DFT results

FeF₃ [R32]
functional: r2SCAN+U
computed E_g: 4.09 eV

Ba2FeF6 [I4/mmm]
functional: r2SCAN+U
formation enthalpy: -3.64 eV per atom

GaNi₃Mn [I4mm]
functional: r2SCAN
magnetic moment per atom: 0.96 μ_B/atom

FeCrO3 [R32]
functional: r2SCAN+U
volume: 9.9 A^3/atom